Simulation summary

mBEEF gives InGa4P2N2Sb [Cm, monoclinic] (under an applied pressure of 5 GPa) a density of states within about 0.2 eV of the Fermi level of 0.103 states/eV per atom.
DFT (LDA) gives ordered Sb2Se0.5Te2.5 [Imm2, orthorhombic] (under an applied pressure of 4.5 GPa) a density of states within about 0.2 eV of the Fermi level of 0.610 states/eV per atom.
WC predicts that Pt5Zn3 [Cmmm, orthorhombic] (+2% strain applied along the [001] axis) has a density of states within about 0.2 eV of the Fermi level of 0.531 states/eV per atom.
DFT-PBEsol gives CsCd4Bi3 [P4/mmm, tetragonal] (-1.2% strain applied along the [110] axis) a density of states within about 0.2 eV of the Fermi level of 0.197 states/eV per atom, an energy relative to the unstrained cell of 0.303 meV/atom and a uniaxial stress, positive in tension of -0.196 GPa.
DFT (LDA) predicts that LiAgHgTaTe4 [P222, orthorhombic] has a density of states within about 0.2 eV of the Fermi level of 0.224 states/eV per atom.
DFT-PBEsol gives InBiS2 [C2/c, monoclinic] a density of states within about 0.2 eV of the Fermi level of 0.155 states/eV per atom.
HSE12s predicts that Mg6Pd2AlGa [Pmm2] (+1% uniaxial strain along [010], other dimensions held) has a density of states within about 0.2 eV of the Fermi level of 0.314 states/eV per atom and a uniaxial stress, positive in tension of 0.973 GPa.
MS-PBEl gives ordered LaPd2Sn1.5Si0.5 [P-4m2, tetragonal] a density of states within about 0.2 eV of the Fermi level of 0.518 states/eV per atom.
vdW-DF gives A15 Mo3Ge (remark: doubtful) a density of states within about 0.2 eV of the Fermi level of 0.511 states/eV per atom.
DFT-PBEsol gives ordered Zr1.5Ti0.5CIn [P3m1, trigonal] a density of states within about 0.2 eV of the Fermi level of 0.291 states/eV per atom, a shear modulus (Hill average) of 91.58 GPa, a Young's modulus (Hill average) of 222.3 GPa, an elastic constant C11 of 270.7 GPa, an elastic constant C12 of 66.51 GPa and an elastic constant C13 of 64.20 GPa.
DFT (LDA) gives Ni3In2Se2 shandite (-1% strain applied along the [1-100] axis) a density of states within about 0.2 eV of the Fermi level of 0.547 states/eV per atom.
DFT-r2SCAN gives Ru2Co3Ga [Cmmm, orthorhombic] (at the lattice parameters of Fe2Co3Ga) a density of states within about 0.2 eV of the Fermi level of 0.804 states/eV per atom, a spin polarisation near the Fermi level of -9.08 % and a largest spin moment on one atom of 1.428 μB.
HSEsol gives MoIr3Al2 [P4/mmm] a density of states within about 0.2 eV of the Fermi level of 0.130 states/eV per atom.
optB86b-vdW gives BaMn2Sn2 [I4/mmm, tetragonal] a density of states within about 0.2 eV of the Fermi level of 0.418 states/eV per atom and a largest spin moment on one atom of 3.442 μB.
DFT-r2SCAN predicts that CsGaCl3 [Pm-3m] (started as Pm-3m) has a density of states within about 0.2 eV of the Fermi level of 0.165 states/eV per atom, a shear modulus (Hill average) of 16.27 GPa, a Young's modulus (Hill average) of 42.24 GPa, an elastic constant C11 of 53.32 GPa, an elastic constant C12 of 25.65 GPa and an elastic constant C44 of 18.13 GPa.
DFT-r2SCAN predicts that Ag2Cu5 [I4/mmm, tetragonal] has a density of states within about 0.2 eV of the Fermi level of 0.283 states/eV per atom.
DFT-r2SCAN predicts that ordered CuCdS0.5Se1.5 [Cmmm, orthorhombic] (at the lattice parameters of Cu2Ge2SSe3) has a density of states within about 0.2 eV of the Fermi level of 0.465 states/eV per atom.
DFT-PBEsol gives Rh2Mg2Sn [P-3m1, trigonal] a density of states within about 0.2 eV of the Fermi level of 0.448 states/eV per atom, a shear modulus (Hill average) of 45.14 GPa, a Young's modulus (Hill average) of 118.5 GPa, an elastic constant C11 of 190.1 GPa, an elastic constant C12 of 97.33 GPa and an elastic constant C13 of 56.84 GPa.
DFT-r2SCAN predicts that Pt7Al3 [C2/m, monoclinic] has a density of states within about 0.2 eV of the Fermi level of 0.396 states/eV per atom.
DFT-HSE06 gives Sc5Au3 [P4/mmm] a density of states within about 0.2 eV of the Fermi level of 0.840 states/eV per atom.
DFT-PBEsol gives HfNbF6 [Fm-3m, cubic] a density of states within about 0.2 eV of the Fermi level of 1.223 states/eV per atom.
DFT-HSE06 predicts that TaWSi2C4 [P3m1, trigonal] has a density of states within about 0.2 eV of the Fermi level of 0.220 states/eV per atom.
DFT-HSE06 gives ZrIr3Ga2 [P4/mmm] (at 5 GPa) a density of states within about 0.2 eV of the Fermi level of 0.203 states/eV per atom, a shear modulus (Hill average) of 111.6 GPa, a Young's modulus (Hill average) of 293.4 GPa, an elastic constant C13 of 193.8 GPa, an elastic constant C33 of 431.3 GPa and an elastic constant C44 of 102.0 GPa.
OFR2 gives Pb2SnZnTe4 [R-3m, rhombohedral] a density of states within about 0.2 eV of the Fermi level of 0.055 states/eV per atom.
DFT-PBEsol predicts that A15 V3Si [Pm-3n] (+0.5% uniaxial strain along [110]) has a density of states within about 0.2 eV of the Fermi level of 1.517 states/eV per atom, an energy relative to the unstrained cell of 0.094 meV/atom and a uniaxial stress, positive in tension of 0.767 GPa.
rVV10 gives Ru2CoNiAl4 [P4mm] a density of states within about 0.2 eV of the Fermi level of 0.585 states/eV per atom.
DFT-PBEsol predicts that MnZn [P4/mmm] has a density of states within about 0.2 eV of the Fermi level of 0.724 states/eV per atom, a mean Fermi velocity of 3.928 10⁵ m/s, a spin polarisation near the Fermi level of -41.63 %, a shear modulus (Hill average) of 62.07 GPa, a Young's modulus (Hill average) of 158.8 GPa and an elastic constant C11 of 194.6 GPa.
r2SCAN+rVV10 gives V7Ru [I4/mmm, tetragonal] (-3% strain applied along the [001] axis) a density of states within about 0.2 eV of the Fermi level of 0.993 states/eV per atom, an energy relative to the unstrained cell of 8.851 meV/atom and a uniaxial stress, positive in tension of -7.213 GPa.
WC gives BaAgAl6 [P4/mmm, tetragonal] a density of states within about 0.2 eV of the Fermi level of 0.287 states/eV per atom.
DFT-PBEsol gives Mn3Ge [Pm-3m, cubic] (two-up, one-down spin sequence) (remark: doubtful) a density of states within about 0.2 eV of the Fermi level of 0.877 states/eV per atom and an energy relative to the parallel start of -19.24 meV per Mn atom.
mBEEF gives YRh2Al2 [I4/mmm] (on the lattice of YCo2Al2) a density of states within about 0.2 eV of the Fermi level of 0.484 states/eV per atom.
vdW-DF2 predicts that Cd3PbS3Se [P4/mmm, tetragonal] (at the lattice parameters of Cd3HgS3Se) has a density of states within about 0.2 eV of the Fermi level of 0.139 states/eV per atom.